Computed values

Task: estimate the r2SCAN+rVV10//rev-vdW-DF2 result for atomic H adsorbed on Ir(111) precovered with 3.1 acac per nm² (1.61 nm² cell, acac: acetylacetonate) (remark: the same calculation in rev-vdW-DF2 missed its lab check on clean surfaces; the layer rearranges into a lower form than its reference; the search may have missed a lower arrangement of the layer; the clean surface's cell may differ in width).
Answer: coverage-induced change in adsorption energy from the clean surface (positive if weaker) 0.17 eV

Task: estimate the r2SCAN-D4//ωB97X-D3(BJ) result for the gas-phase ion-pair formation e⁻ + IrCp(cod) → Ir(cod)⁺ + Cp⁻ + e⁻ (cod: 1,5-cyclooctadiene) (remark: not checked against measurements).
Answer: reaction threshold energy from thermochemistry at 0 K 8.89 eV

Task: estimate the r2SCAN+rVV10 on rescaled r2SCAN geometries result for B trapped at a vacancy of C in TaC (Fm-3m) (B next to 6 Ta, including the vacancy's formation, B taken from B2H6 with release of H2, removed C referred to the pure element) (remark: not checked against measurements).
Answer: heat of solution without zero-point correction 0.00 eV and solution energy E_sol with r²SCAN ZPE -0.31 eV

Task: estimate the PBE0-D3(BJ)//ωB97X-D3(BJ) result for gaseous SiF2ClI (name: chlorodifluoroiodosilane).
Answer: vertical ionization potential 10.42 eV and adiabatic ionization energy 10.05 eV

Task: estimate the PBEsol on r2SCAN geometries result for slip by [100] on (001) in GeO2 (P4_2/mnm) (between atomic planes 1.44 Å apart) (remark: not checked against measurements; the crystal came apart on this path, so it's no barrier to slip).
Answer: γ_us (normal and lateral relaxation) 4541 mJ/m²

Q: What does optB88-vdW//rev-vdW-DF2 give for the reaction Mo((CH3)3CN)2(N(CH3)2)2(g) + 24 N2O(g) → Mo(s) + 12 CO2(g) + 15 H2(g) + 26 N2(g) (remark: this method missed its lab check, putting depositions too far uphill)?
A: The electronic energy of reaction is -50.50 eV, the reaction free energy at 200 °C with each gas at 1 bar is -72.61 eV, the reaction free energy at 300 °C with each gas at 1 bar is -76.37 eV and the reaction free energy at 400 °C with each gas at 1 bar is -80.21 eV.

Q: What does r2SCAN-D4/SMD//B3LYP-D4 give for the breaking of the Si-N bond of the SiN_x model cluster Si(NHSiH3)(OH)2-NHSiH3 by the HF/H3O⁺ pair in water (3 further explicit waters, etchant at 1 mol/L, its parts already together, associative path) (remark: this method missed its lab check; the change with temperature is unreliable; rough, as its top isn't a saddle; ωB97M-V's Si-N barriers are far below those from measured etch rates)?
A: The common logarithm of the transition-state theory (TST) rate per bond per second with 1 molar pre-associated etchant at 80 °C is 7.0.

Task: estimate the HSE06 on r2SCAN geometries result for an O atom (bonded to 2 In and 1 Zn at 1.95 to 2.19 Å) in low-density a-InGaZnO4 (ρ = 5.24 g/cm³) (defect-free, quenched sample 1) (remark: such values missed their lab check; a learned potential made the glass).
Answer: ¹⁷O NMR quadrupolar coupling parameter C_Q 5.05 MHz